Simulation summary

HSE06 run on YNi3ZnAl (space group #10) finished: ΔE_f = -0.5 eV/atom
LDA run on SrCaNI (space group P-3m1) finished: ΔE_f = -1.7 eV/atom
LDA run on AgCd2Ga (space group #160) finished: ΔE_f = 0.0 eV/atom
r²SCAN run on Hg4MgS5 (space group #166) finished: ΔE_f = -0.4 eV/atom
PBEsol run on Nb2Pd (space group I4/mcm) finished: ΔE_f = -0.1 eV/atom
SCAN run on In4GeP2S (space group I-42m) (remark: doubtful: it includes the strain energy of another functional's geometry) finished: ΔE_f = -0.3 eV/atom
r²SCAN run on TiCu2Sn (space group #123) finished: ΔE_f = -0.1 eV/atom
PET-OMat-S (machine-learned potential) run on Cu2CdSnSe2Te2 (space group #42) finished: ΔE_f = -0.3 eV/atom
PBEsol run on Ge2Sn5C (space group Pmm2) finished: ΔE_f = 0.4 eV/atom
r²SCAN run on Ni3AuIn8 (space group #221) finished: ΔE_f = -0.2 eV/atom
rVV10 run on Li2Bi2O2SSe (space group #99) finished: ΔE_f = -1.2 eV/atom
r²SCAN+D3(BJ) run on ZrSnTe4 (space group #10) finished: ΔE_f = -0.6 eV/atom
r²SCAN run on NbW4MoC6 (space group #187) finished: ΔE_f = -0.2 eV/atom
PBEsol run on CuInSO (space group C2/m) finished: ΔE_f = -0.7 eV/atom
AM05 run on MgIn2S4 (space group P-42m) (remark: doubtful: it includes the strain energy of another functional's geometry) finished: ΔE_f = -0.7 eV/atom
LDA run on glaserite-type K3LuV2O8 (remark: doubtful: it includes the strain energy of another functional's geometry) finished: ΔE_f = -2.9 eV/atom
LDA run on Ta2RhNiCu2Al2 (space group P-4m2) finished: ΔE_f = -0.4 eV/atom
optB88-vdW run on Ca2SCl2 (space group #164) finished: ΔE_f = -2.6 eV/atom
r²SCAN+SOC run on CaRuZn (space group #74) finished: ΔE_f = -0.2 eV/atom
mBEEF run on NaIrS2 (space group #164) finished: ΔE_f = -0.7 eV/atom
MACE-MPA-0 (machine-learned potential) run on EuAg5 (space group #216) finished: ΔE_f = -0.2 eV/atom
WC run on Sr3In4O9 (space group #146) (remark: doubtful: it includes the strain energy of another functional's geometry) finished: ΔE_f = -2.1 eV/atom
r²SCAN run on Mg2Cd3Se3S2 (space group #8) finished: ΔE_f = -1.1 eV/atom
SOGGA run on Zr2TiN3 (space group #71) finished: ΔE_f = -1.9 eV/atom
HSE06 run on SrEuIr4Ge4 (space group #65) finished: ΔE_f = -0.8 eV/atom
r²SCAN run on NaYS2 (space group #166) finished: ΔE_f = -2.2 eV/atom
optB88-vdW run on Sc5Y3N8 (space group P4mm) (remark: doubtful: it includes the strain energy of another functional's geometry) finished: ΔE_f = -2.1 eV/atom
vdW-DF3-opt2 run on Ru2IrAg (space group #47) finished: ΔE_f = 0.4 eV/atom
r²SCAN run on AgIn2AsS2 (space group #119) finished: ΔE_f = -0.5 eV/atom
PBEsol run on Hf3ZnAl3Si2 (space group #189) finished: ΔE_f = -0.5 eV/atom
r²SCAN run on KYIn2I3Cl3 (space group #1) finished: ΔE_f = -1.6 eV/atom
PET-OMAD-S (machine-learned potential) run on NaCl2 (space group #12) finished: ΔE_f = -1.2 eV/atom